First-principles data

At the r²SCAN+rVV10 level, a free-standing (100) film of 6 cation layers cut from monoclinic (P21/c) ZrO2 (with 2 NH3 taken up on each face per 28 Å² cell) (remark: not checked against measurements; sensitive to the arrangement of H; the k-mesh can miss a band edge) shows an energy from the valence band maximum to the vacuum level (average of both surfaces) of 4.54 eV. According to LAK on r²SCAN geometries, a Zn atom (bonded to 4 O and 1 H; to 5 O without the defect; 1.95 Å from the defect) at an O vacancy holding one H (charge +1; as H on metal; the missing O was bonded to 1 In, 1 Ga and 1 Zn; nearest metals In at 1.8 Å, Zn at 2.5 Å, Ga at 2.6 Å, In at 3.2 Å and Zn at 3.4 Å) in amorphous In-Ga-Zn-O (In:Ga:Zn = 1:1:4) (remark: such values missed their lab check; a learned potential made the glass) has a C_Q (e²qQ/h) of ⁶⁷Zn of -15.0 MHz. According to ωB97M-V//r²SCAN+rVV10, the reaction Hf(py)* + pyridine(g) → Hf(py)2* (py = pyridine) at a top Hf atom (originally bonded to 6 F) on amorphous-phase HfF<sub>4</sub> (A = 1.39 nm² per surface cell) (remark: not checked against measurements; a state may be metastable; one site of one small amorphous model) has a reaction energy of ligand uptake of -1.05 eV. According to optB88-vdW//rev-vdW-DF2, the reaction CH* → C* + H* on Ni/Si-terminated NiSi(010) (axes b < a < c) (remark: the same calculation in rev-vdW-DF2 missed its lab check) has an E<sub>TS</sub> − E<sub>IS</sub>, with the adsorbed reactant as initial state of 1.04 eV. According to r²SCAN molecular dynamics, the recoil ejection of NH4 from the surface of β-Si3N4(0001) with 6.0 NH2 and 6.0 NH per nm², then modified (added HCl: 2.7 per nm²) (kick along the outward normal to the group NH4 as a whole, which has no covalent bonds to the surface and whose N lies 1.01 Å below the highest atom, 1.50 nm² cell at 0 K, one trajectory after a recoil of 5.961 eV) has a height gain of the NH<sub>4</sub> after 6.75 fs of 0.54 Å, a height gain of the NH<sub>4</sub> after 13.7 fs of 1.07 Å, a height gain of the NH<sub>4</sub> after 20.83 fs of 1.58 Å, a height gain of the NH<sub>4</sub> after 28.29 fs of 2.08 Å and a height gain of the NH<sub>4</sub> after 35.23 fs of 2.53 Å. According to PBEsol, intermetallic YPtSn (space group Pnma, #62) (geometry optimized at the r²SCAN level, axis convention b < a < c) has a product of bulk resistivity and electron mean free path for current along a, with constant mean free path of 24.3 ×10⁻¹⁶ Ω m², a ρ₀λ product along b (constant mean free path approximation) of 12.7 ×10⁻¹⁶ Ω m², a product of bulk resistivity and electron mean free path for current along c, with constant mean free path of 25.1 ×10⁻¹⁶ Ω m² and a ρλ product (constant mean free path, from the direction-averaged conductivity) of 18.8 ×10⁻¹⁶ Ω m². At the r²SCAN+rVV10//rev-vdW-DF2 level, CH3CH2CH2 adsorbed on Cu(111) (remark: the same calculation in rev-vdW-DF2 missed its lab check) shows a formation energy relative to CH<sub>4</sub>(g) and H<sub>2</sub>(g) of 2.19 eV. According to LAK with a full core hole on r²SCAN geometries, an O atom (neighbours Ga at 1.81 Å (which has 4 O), Ga at 1.85 Å (4 O), Zn at 1.95 Å (4 O)) in amorphous InGaZnO4 (cooled at 3 K/ps) (defect-free, quenched sample 4, 1 eV broadening, energy scale calibrated to ZnO's measured peak) (remark: not checked against measurements; a learned potential made the glass) has an O K-edge σ<sub>abs</sub> at peak 1 of 3 of 0.67 Mb, an O K-edge absorption cross section at the 2nd of 3 peaks of 1.18 Mb and an absolute height of the 3rd of 3 oxygen K-edge absorption peaks of 0.50 Mb. At the r²SCAN+rVV10 level, interstitial W in 1T-HfS2 (space group P-3m1) (remark: a lower state may be missing; the spin is unsure; this charge state isn't settled) shows a local magnetic moment on the W atom in charge state +4, within its PAW sphere of 1.61 Bohr magnetons, a local magnetic moment on the W atom in charge state +3, within its PAW sphere of 2.10 Bohr magnetons and a local magnetic moment on the W atom in charge state +2, within its PAW sphere of 1.58 Bohr magnetons. According to r2SCAN, O_i in a-In-Ga-Zn-O (In:Ga:Zn = 10:1:1) (site forming a peroxide in charge state 0, one O bonded to Zn (2.00 Å) and In (2.14 Å), the other to two In (2.17 and 2.41 Å)) (remark: a learned potential made the glass; not checked against measurements, and a related check on crystals missed; one site in one model) has a (0/2-) defect level above the top of the valence band of 0.51 eV. At the r2SCAN level, In-site vanadium in bixbyite In<sub>2</sub>O<sub>3</sub> (space group Ia-3, #206) (In sublattice position coordinated by 6 O atoms, mean separation 2.19 Å, total spin magnetization 0 μB (charge state +2), 1 μB (charge state +1)) shows a generalised configuration coordinate offset ΔQ between the +2 and +1 charge states of 2.04 amu^½ Å and a maximum atomic displacement between charge states +2 and +1 of 0.11 Å. At the BEEF-vdW on rescaled rev-vdW-DF2 geometries level, Hf_Si in MoSi<sub>2</sub>(112) (tetragonal phase, Si termination, depth 2.5 Å) (remark: the same calculation in rev-vdW-DF2 missed its lab check on pure metals) shows a formation energy of substitutional Hf on the Si site (referenced to the elemental solids) of 0.94 eV and an E<sub>seg</sub> (vs. equivalent site 4.4 Å deep, negative when this site is preferred) of -0.23 eV.